HSE06 ΔSCF on r2SCAN geometries predicts that an Ag atom occupying a Ga lattice site in monoclinic gallium sesquioxide (charge +2, on the Ga site with 6 O at 1.94 to 2.07 Å, atom: Ga with 4 O at 1.83 to 1.89 Å, 3.4 Å from the defect) (remark: such values missed their lab check, which had only other elements) has a Ga 2p XPS chemical shift vs. the equivalent site in the defect-free crystal of 0.79 eV and a Ga 2p XPS chemical shift vs. the mean of all gallium sites in the defect-free crystal of 0.84 eV.